At the r²SCAN level, oxygen interstitial (O_i) in amorphous Ga2O3 (at a site where it rests at charge 0 as a peroxide ion, with O bonded to Ga at 2.14 Å, Ga at 2.16 Å, and O bonded to Ga at 1.84 Å, Fermi level at the conduction band minimum, against ½O2) (remark: a learned potential made the glass; not checked against measurements, and a related check on crystals missed; a single hole may be bound too weakly; one site in one model) shows a formation energy (charge -1) of -0.80 eV.
According to B2GP-PLYP-D3(BJ)//ωB97X-D3(BJ), gaseous NBr2⁻ (triplet, in loosely held pieces, anion of: nitrogen dibromide) has an electronic energy of the singlet relative to the triplet of 0.29 eV.
According to r²SCAN, theta-phase CuAl2, (112)[1-10] symmetric tilt GB, Si on Cu site (one solute atom per 0.83 nm²) (remark: not checked against measurements) has a segregation energy from a substitutional site in bulk CuAl2 (negative if bound) (most stable site) of 0.20 eV.
At the ωB97X-D3(BJ) level, the reactant adduct in the vapor-phase ligand-exchange step RhF6 + Si2H6 → RhHF5 + SiH3SiH2F (quartet) shows a Si-F distance (bond that the reaction forms) of 1.72 Å and a Si-F Mayer bond order (bond that the reaction forms) of 0.67.
At the LAK + Landauer transport level, the (131) twin boundary in C54 TiSi2 (with a the shortest axis and c the longest) (remark: the same calculation in r2SCAN missed its lab check on pure metals' clean boundaries) shows a specific resistance of 1.90 fΩ m², a mean electron reflection probability of 54.4 % and a Landauer conductance per area of 0.2866 ×10¹⁵ S/m².
At the rev-vdW-DF2 level, one hafnium atom incorporated at the ruthenium lattice site 2.2 Å below the ruthenium/silicon-terminated (110) surface of RuSi with the CsCl-type structure (remark: this method missed its lab check on pure metals) shows a substitution energy (Hf taken from solid Hf, Ru returned to solid Ru) of 0.80 eV and a segregation energy (from the like site 4.2 Å deep, negative if this site is favored) of -0.78 eV.
According to r²SCAN with HSE06 band edges + a polaron self-interaction correction, a Gd_Al center in monoclinic ordered In0.125Al0.875N (space group Cm, monoclinic) (an ordered alloy, on the 2a site with 4 N neighbours at a mean 1.91 Å, with chemical potentials relative to the elements of -3.45 eV for Gd and -3.06 eV for Al) (remark: not converged with the cell's size; the guest's 4f shell is frozen; not checked against measurements) has a formation energy with Fermi level at valence band top (charge +1) of 1.35 eV.
According to ωB97X-D3(BJ), gaseous Sb(NH2)2⁻ (singlet, anion of: diamidoantimony) has a zero-point energy of 1.365 eV, a lowest harmonic wavenumber of 182 cm-1 and a highest harmonic wavenumber of 3613 cm-1.
At the ωB97X-D3(BJ) level, gaseous Mo(PF3)2⁺ (sextet, cation of: bis(trifluorophosphine)molybdenum) (remark: a ground state's spin is unsure) shows a Hirshfeld charge on the Mo atom of 0.42 e, a Hirshfeld charge on each trifluorophosphine ligand of 0.29 e, a Hirshfeld spin population on the Mo atom of 4.65 and a Hirshfeld spin population on each trifluorophosphine ligand of 0.18.
At the optB88-vdW//rev-vdW-DF2 level, the bond scission of adsorbed MoO(C6H6) that gives Mo(C6H6)* and O* on molybdenum (321) (remark: the same calculation in rev-vdW-DF2 missed its lab check; only an estimate, as no saddle converged) shows an activation barrier from the adsorbed reactant of 0.70 eV.
According to rev-vdW-DF2, the band of the rock of SiH3 bonded to Ge (2 modes per cell) at the reacting site after the step SiH3CH3(g) → SiH3* + CH3* (at neighbouring atoms of two dimers in one row (bare Ge and bare Ge)) on Si (001) (2×1 phase, H-capped elsewhere) (2.4 nm² cell) (remark: the product may have lower forms) has a harmonic wavenumber (intensity-weighted mean) of 489 cm-1.
According to ωB97M-V//ωB97X-D3(BJ), gaseous InFCl2 (name: dichlorofluoroindium) has a Cl 3p share of the orbital emptied by vertical ionization of 99 % and a root-mean-square radius of the orbital emptied by vertical ionization of 2.3 Å.
At the transition-state theory on r²SCAN+rVV10 level, the etch step *IrF + *F → IrF2(g) (the Ir is an adatom, and takes F from the terrace) on Ir(111) with 1.0 F/nm² on the terrace (1.02 nm² cell) (remark: not checked against measurements; a structure isn't fully relaxed; the products lie above the transition state) shows a log10 of the rate constant of crossing the barrier in s⁻¹ (25 °C) of 3.5, a log10 of the rate constant of crossing the barrier in s⁻¹ (250 °C) of 7.4 and a log10 of the rate constant of crossing the barrier in s⁻¹ (600 °C) of 9.5.
According to PBEsol ΔSCF on r²SCAN+rVV10 geometries, an N atom (bonded to H and 2 C) of gaseous N,N'-di-tert-butylacetamidine (HtBu-amd) (isolated molecule) has a core-level N 1s binding energy (from the vacuum level, calibrated to one measured line) of 404.62 eV and a core-level N 1s binding-energy shift (relative to N bonded to 3 H in gaseous NH3) of -0.90 eV.
According to r²SCAN, the Cu/TaN/Cu trilayer of fcc Cu(111) and rock-salt TaN(001), the TaN being 4 atomic planes thick (listed from the bottom up, matched at 5:3:5 surface cells, strained by up to 2.8%, each crystal's close-packed rows turned from the last one's by 14° then 14°, the two leads aligned) (remark: an idealized interface) has an interlayer spacing (between the lower Cu and the TaN) of 2.55 Å, a shortest Cu-N distance (between the lower Cu and the TaN) of 3.00 Å and a shortest Cu-Ta distance (between the lower Cu and the TaN) of 2.58 Å.
According to HISS, interstitial chlorine in low-density amorphous InGaZnO4 (5.24 g/cm³) (at a site where it rests at charge -1 as a chloride ion, with Cl bonded to In at 2.43 Å, Fermi level at the conduction band minimum, against ½Cl2) (remark: a learned potential made the glass; not checked against measurements; one site in one model) has a formation energy (charge -1) of -1.44 eV.
According to r²SCAN+rVV10//rev-vdW-DF2, surface-bound Mo(OH) on silicon-terminated tetragonal MoSi2(112) (remark: the same calculation in rev-vdW-DF2 missed its lab check) has a formation energy (against Mo(s), H2O(g) and H2(g)) of -0.96 eV.
According to HSE06 on r²SCAN+rVV10 geometries, wurtzite GaN with Nb replacing Ga at the 180° domain wall on (21-30) (an IDB* with a kink every 2½ cells, whose step moves those kinks, charge +2, one defect per 87 Å² of wall) (remark: not checked against measurements; uncorrected for its images' field, which can attract the wall) has a barrier for the wall to step through the defect (easier direction) of 0.708 eV, a barrier for the wall to step through the defect (harder direction) of 0.711 eV, a highest overall climb for the wall to pass the defect (easier direction) of 1.336 eV and a highest overall climb for the wall to pass the defect (harder direction) of 1.336 eV.
According to LAK on r²SCAN geometries, an O atom (bonded to 1 Ga and 2 Zn; 3.36 Å from the defect) at interstitial H (charge -1; as a hydroxyl; nearest metals Zn at 2.4 Å, Zn at 2.5 Å, Ga at 2.5 Å, Zn at 2.8 Å and In at 3.1 Å) in amorphous In-Ga-Zn oxide (In:Ga:Zn = 1:3:2) (remark: such values missed their lab check; a learned potential made the glass; metals trap two of the electrons, and in HSE06 such forms are almost never as stable as charge +1; includes a lasting rearrangement of the glass) has a quadrupole coupling C_Q of ¹⁷O of 3.12 MHz.
According to r²SCAN + Boltzmann transport with a constant relaxation time, Lu3TlC (space group Pm-3m) (r2SCAN structure) (remark: this method missed its lab check on Hall coefficients for a constant mean free path; its Fermi surface is small, so slight doping could change this greatly) has an ordinary weak-field Hall coefficient at 295 K (negative if electron-like) of -141 ×10⁻¹⁰ m³/C.
At the a collision-limit estimate on PBE0-D3(BJ) with Lindemann falloff level, the gas-phase reaction Al(dmap)I2 → Al(dmap)I + I (dmap: 1-dimethylamino-2-propoxide) (remark: not checked against measurements) shows a log10 of an upper bound on the rate constant in s⁻¹ (300 °C, in 100 Pa of N2) of -15.5.
According to r²SCAN-D4//ωB97X-D3(BJ), the gas-phase dissociation Si(OH)(OtBu) → Si(OtBu) + OH (remark: not checked against measurements) has a bond dissociation energy at 0 K of 5.14 eV.
According to rev-vdW-DF2, H2_ads + Cl_ads -> HCl_ads + H_ads on TaSi2(10-12) (Si-terminated) (remark: this method missed its lab check) has an activation barrier from the separately adsorbed reactants of 1.09 eV.
According to optB88-vdW//rev-vdW-DF2, BHN(C(CH3)(NCH3))(CH3) adsorbed on Ni(111) (remark: the same calculation in rev-vdW-DF2 missed its lab check) has a formation energy (against BH3(g), NH3(g), CH4(g) and H2(g)) of 1.15 eV.